YPt3(100) deposited on rhombohedral InSe(0001) / r2SCAN+rVV10 with HSE06 band edges (remark: this method failed a lab check: a barrier's change between two metals on one substrate) / electron Schottky barrier: 0.441 eV / hole Schottky barrier: 0.683 eV
Lu3Si5 on a BP(001) substrate / r2SCAN with HSE06 band edges (remark: this method failed a lab check: a barrier's change between two contacts on one III–V crystal; this method failed a lab check: a barrier's change between two nitrides or other such compounds on Si or Ge) / electron Schottky barrier: 1.20 eV / hole Schottky barrier: 0.749 eV
P63/mmc C(0001) on Pnma BeAl2O4(010) / r2SCAN+rVV10 with HSE06 band edges (remark: this method failed a lab check: a barrier's change between two metals on one substrate) / electron Schottky barrier: 4.44 eV / hole Schottky barrier: 3.97 eV
amorphous Hf0.7Y0.3O1.85 in contact with GaN / r2SCAN with hybrid band edges (remark: a learned potential made the glass; this method failed a lab check: barrier for electrons) / conduction band offset (CBO, Hf0.7Y0.3O1.85 minus GaN): 1.86 eV
Fe3C(110) deposited on SrMg2As2(10-11) / r2SCAN+rVV10 with HSE06 band edges (remark: this method failed a lab check: a barrier's change between two metals on one substrate) / electron Schottky barrier: 0.673 eV / hole Schottky barrier: 1.18 eV
ZnAl2O4(001) (spinel type)/W(110) interface / r2SCAN+rVV10 with HSE06 band edges / electron Schottky barrier: 2.58 eV
Fm-3m HfN(100) on Cmmm CdUO4(010) / r2SCAN+rVV10 with HSE06 band edges (remark: this method failed a lab check: a barrier's change between two metals on one substrate) / electron Schottky barrier: 0.602 eV / hole Schottky barrier: 2.90 eV
Ga2O3(010) (β-gallia structure)/Pd(111) interface / r2SCAN+rVV10 with HSE06 band edges / electron Schottky barrier: 1.62 eV; vs measured: Pd on Ga2O3 (β): Schottky barrier for electrons = 1.27 eV (1.1e+17 carriers per cm³, n-type, e-beam evaporated contact, ideality factor 1.05, I-V)
Re on an InGaP2(110) substrate / r2SCAN with HSE06 band edges (remark: this method failed a lab check: a barrier's change between two contacts on one III–V crystal; this method failed a lab check: a barrier's change between two nitrides or other such compounds on Si or Ge) / electron Schottky barrier: 0.400 eV / hole Schottky barrier: 1.33 eV
PtSi on a Ga2AsSb(110) substrate / r2SCAN with HSE06 band edges (remark: this method failed a lab check: a barrier's change between two contacts on one III–V crystal; this method failed a lab check: a barrier's change between two nitrides or other such compounds on Si or Ge) / electron Schottky barrier: 0.267 eV / hole Schottky barrier: 0.144 eV
amorphous Mg2Ta2O7 in contact with 4H-SiC / r2SCAN with hybrid band edges (remark: a learned potential made the glass; this method failed a lab check: barrier for electrons) / conduction band offset (CBO, Mg2Ta2O7 minus 4H-SiC): 0.612 eV
Cmcm ZrTe5(021) on I-4 BAsO4(100) / r2SCAN+rVV10 with HSE06 band edges (remark: this method failed a lab check: a barrier's change between two metals on one substrate) / electron Schottky barrier: 1.52 eV / hole Schottky barrier: 5.23 eV
Nb3Ge(110) deposited on Ca2Ga2O5(010) / r2SCAN+rVV10 with HSE06 band edges (remark: this method failed a lab check: a barrier's change between two metals on one substrate) / electron Schottky barrier: 1.09 eV / hole Schottky barrier: 2.92 eV
FePt(001) deposited on InGaP2(112) [zincblende (110)] / r2SCAN+rVV10 with HSE06 band edges (remark: this method failed a lab check: a barrier's change between two metals on one substrate) / electron Schottky barrier: 0.817 eV / hole Schottky barrier: 0.964 eV
Pnma TiSi(001) on Cmce LaOS(111) / r2SCAN+rVV10 with HSE06 band edges (remark: this method failed a lab check: a barrier's change between two metals on one substrate) / electron Schottky barrier: 1.79 eV / hole Schottky barrier: 0.720 eV
TaSi2 on a Si(111) substrate / r2SCAN with HSE06 band edges / electron Schottky barrier: 0.487 eV / hole Schottky barrier: 0.632 eV; vs measured: TaSi2 on Si: Schottky barrier for electrons = 600 meV (n-type Si), Schottky barrier for holes = 0.52 eV (p-type)
TiN(100) deposited on Dy2O2Te(101) / r2SCAN+rVV10 with HSE06 band edges (remark: this method failed a lab check: a barrier's change between two metals on one substrate; 4f levels left out) / electron Schottky barrier: 0.466 eV / hole Schottky barrier: 1.20 eV
Zr5Si3(10-10) deposited on CaS(100) / r2SCAN+rVV10 with HSE06 band edges (remark: this method failed a lab check: a barrier's change between two metals on one substrate) / electron Schottky barrier: 0.258 eV / hole Schottky barrier: 3.14 eV
Pm-3m YAg(110) on F-43m HfPdSn(110) / r2SCAN+rVV10 with HSE06 band edges (remark: this method failed a lab check: a barrier's change between two metals on one substrate) / electron Schottky barrier: 0.273 eV / hole Schottky barrier: 0.307 eV
Fm-3m Cu(111) on R-3 BaSnF6(11-20) / r2SCAN+rVV10 with HSE06 band edges (remark: this method failed a lab check: a barrier's change between two metals on one substrate) / electron Schottky barrier: 1.24 eV / hole Schottky barrier: 6.51 eV
amorphous Si0.7Tb0.3O1.13N0.48 in contact with GaN / r2SCAN with hybrid band edges (remark: a learned potential made the glass; this method failed a lab check: barrier for electrons; 4f levels left out) / conduction band offset (CBO, Si0.7Tb0.3O1.13N0.48 minus GaN): 2.65 eV
monolayer MoSSe (S side down) on NiTe2 / r2SCAN+rVV10 with HSE06 band edges (remark: this method failed a lab check: a barrier's change between two contacts, against spectra) / electron Schottky barrier: 0.396 eV / hole Schottky barrier: 1.55 eV
Nb on an InP(001) substrate / r2SCAN with HSE06 band edges (remark: this method failed a lab check: a barrier's change between two contacts on one III–V crystal; this method failed a lab check: a barrier's change between two nitrides or other such compounds on Si or Ge) / electron Schottky barrier: 0.343 eV / hole Schottky barrier: 0.993 eV
Ir(111) deposited on BiCuS2(001) / r2SCAN+rVV10 with HSE06 band edges (remark: this method failed a lab check: a barrier's change between two metals on one substrate) / electron Schottky barrier: 0.356 eV / hole Schottky barrier: 0.846 eV
hexagonal NbN(10-10) deposited on YAlO3(100) / r2SCAN+rVV10 with HSE06 band edges (remark: this method failed a lab check: a barrier's change between two metals on one substrate) / electron Schottky barrier: 4.07 eV / hole Schottky barrier: 3.28 eV
Al(111) deposited on YTaO4(001) / r2SCAN+rVV10 with HSE06 band edges (remark: this method failed a lab check: a barrier's change between two metals on one substrate) / electron Schottky barrier: 0.877 eV / hole Schottky barrier: 4.76 eV
monolayer MoS2 on Pt(111) / r2SCAN+rVV10 with HSE06 band edges (remark: this method failed a lab check: a barrier's change between two contacts, against spectra) / electron Schottky barrier: 0.896 eV / hole Schottky barrier: 1.18 eV
Im-3m W(110) on P2/c GdTaO4(001), fit 4 / r2SCAN+rVV10 with HSE06 band edges (remark: this method failed a lab check: a barrier's change between two metals on one substrate; 4f levels left out) / electron Schottky barrier: 1.70 eV / hole Schottky barrier: 3.90 eV
TaSe3(001) deposited on AlP(110) / r2SCAN+rVV10 with HSE06 band edges (remark: this method failed a lab check: a barrier's change between two metals on one substrate) / electron Schottky barrier: 0.633 eV / hole Schottky barrier: 1.63 eV
Fm-3m NiSi2(110) on P4mm BaTiO3(100) / r2SCAN+rVV10 with HSE06 band edges (remark: this method failed a lab check: a barrier's change between two metals on one substrate) / electron Schottky barrier: 0.199 eV / hole Schottky barrier: 3.09 eV
KCl(001) (rock salt type)/Tl(0001) interface / r2SCAN+rVV10 with HSE06 band edges / electron Schottky barrier: 2.71 eV
Zr(0001) deposited on AgInSe2(110) / r2SCAN+rVV10 with HSE06 band edges (remark: this method failed a lab check: a barrier's change between two metals on one substrate) / electron Schottky barrier: -0.309 eV / hole Schottky barrier: 1.19 eV